Formula, Symmetry, Case, Functional, Remark, Result, experimental value
Sc2In2AlN5, R3m, at 8 GPa, PBEsol, -, cell volume per atom 10.8 Å³ per atom, -
Ba3Mg5Ge4, P-43m, -, PET-OMAD-S (machine-learned potential), -, E_f -0.28 eV atom⁻¹, -
In4Bi3SbS12, Pm, -, r2SCAN, -, average ε_∞ 8.281; directionally averaged long-wavelength refractive index 2.878, -
MgZnSeS, P1, -, r2SCAN, -, wavenumber of the lowest-lying optical phonon at the Brillouin zone centre (negative if imaginary) 61.16 cm-1; average ε_∞ 5.166; directionally averaged long-wavelength refractive index 2.273, -
In2Al3As4Sb, Cm, -, PBEsol, -, bulk modulus B_0 61 GPa, -
Cs4K2Rb2Se3S, Fmm2, -, AM05, doubtful: it includes the strain energy of another functional's geometry, enthalpy of mixing ΔH_mix from the P-4m2 end members Cs2KRbS2 and Cs2KRbSe2 1.568 meV/atom, -
NbPSe, Immm, -, PBEsol, -, DOS within ~0.2 eV of E_F 0.507 states/eV per atom, -
Fe2Co3Sn, P-3m1, -, PBEsol, -, bulk modulus B_0 182 GPa, -
I, P2/c, -, rVV10, -, wavenumber of the lowest-lying optical phonon at the Brillouin zone centre (negative if imaginary) 28.91 cm-1, -
Au2Al2Se3S, P1, -, PBEsol, -, directional harmonic mean hole mass ⟨1/m_h*⟩⁻¹ 0.396 m_0; polycrystalline shear modulus in the Voigt-Reuss-Hill approximation 28.99 GPa; E_VRH 76.32 GPa; ω_max(Γ) of the simulation cell 408.7 cm-1; enthalpy of mixing ΔH_mix from the C2/c end members AuAlS2 and AuAlSe2 6.992 meV/atom; polycrystalline Poisson's ratio ν (Hill average) 0.316, -
Si2GeSn, R3m, at 8 GPa, r2SCAN, -, cell volume per atom 22.0 Å³ per atom, -
Zn2Ge2P2SbAs, P1, "+2.4% biaxial strain in the (001) plane, other dimensions held", DD-RSH-CAM+SOC, -, computed direct band gap 0.823 eV, -
Li2AgBiF6, R3, -, PBEsol, -, cell volume per atom 12.0 Å³ per atom, -
TaAsO5, P4/n, -, HSE06, -, computed band-gap energy 5.34 eV, -
Hf2TiSe4Te2, P3m1, +2.25% shear strain between [11-20] and [0001], HSE06+D3(BJ), -, computed band-gap energy 0.00 eV, -
BaSrS2O6, R-3, on the lattice of BaSrSe2O6, PBEsol, without LO-TO splitting, maximum zone-center phonon frequency (no LO-TO splitting) 912 cm-1, -
MgCd5Te6, C222, +4.5% shear strain between [010] and [001], HSE06, -, computed direct band gap 1.645 eV; strain-induced change in total energy 4.460 meV/atom; tangential stress 0.904 GPa, -
Mn5Al2, R-3m, -, PBEsol, doubtful, DOS within ~0.2 eV of E_F 0.942 states/eV per atom; spin polarization near the Fermi level 40.07 %; polycrystalline shear modulus in the Voigt-Reuss-Hill approximation 95.40 GPa; E_VRH 246.5 GPa; single-crystal elastic constant C11 328.3 GPa; single-crystal elastic constant C12 102.9 GPa, -
GeTe2, Fdd2, +1.5% biaxial strain in the (001) plane, HSE06, -, computed band-gap energy 1.39 eV, "GeTe2 (phase not stated): optical gap 0.81 eV (film, annealed at 120 °C, partly crystallised, Tauc plot)"
Sr10MgCd, I4/mmm, -, PBEsol, -, E_f -0.05 eV atom⁻¹, -
GaAlN2, P4/mmm, -3% uniaxial strain along [100], PET-MAD-S 1.6+D3(BJ) (machine-learned potential), -, cell volume per atom 8.6 Å³ per atom, -
Cd5STe3Se, P1, -, r2SCAN, -, E_f -0.64 eV atom⁻¹, -
RbTl3Si2Se6, P1, -, SG4, doubtful: it includes the strain energy of another functional's geometry, E_f -0.55 eV atom⁻¹, -
Sc2S, P-3m1, +2.4% uniaxial strain along [1-100], r2SCAN, -, mean transverse strain ε_trans -0.588 %, -
In2Ga2AlSb5, R3m, -, BEEF-vdW, -, E_f -0.12 eV atom⁻¹, -
LaAlSn, P-6m2, -, r2SCAN, -, computed band-gap energy 0.00 eV, -
Co2Al3, I4/mmm, -, AM05+SOC, -, net magnetization 0.19 μB/atom, -
Al3VO4Cl4, Fmm2, on the lattice of Sc3VO4Cl4, r2SCAN+D3(BJ), -, average nearest-neighbor distance ⟨d_NN⟩ 2.105 Å; mean distance between the aluminum site and the 4 closest atoms 1.996 Å, -
CuGeF6, P-1, -1.5% biaxial strain in the (001) plane, SevenNet-0 (machine-learned potential), without LO-TO splitting, maximum zone-center phonon frequency (no LO-TO splitting) 587 cm-1, -
CrMo2Ir6Zn3, Cmmm, -, r2SCAN, -, average distance from Cr to its 12 nearest neighbors 2.679 Å, -
tetragonal CsN3, I4/mcm, -, PET-MAD-S 1.6 (machine-learned potential), -, cell volume per atom 21.7 Å³ per atom, -
Rh4Ni, I4/m, -, HSE03, -, wavenumber of the lowest-lying optical phonon at the Brillouin zone centre (negative if imaginary) 142.5 cm-1, -